Simulation summary

formula & system & method & remark & b(⁹¹Zr) (axial hf coupling, A∥ = a + 2b) [MHz] \\
\hline
baddeleyite (O$_2$Zr) & Ni atom occupying a Zr lattice site, charge +1, spin 1/2, about C1 symmetry, nucleus: Zr with 7 O at 2.04 to 2.42 Å, 2.42 Å from the atom with the most spin & PBEsol on HSE06 geometries & hardly checked against measurements for such a metal; a lower, rearranged state exists; the isotropic part lacks core polarization & 0.17 \\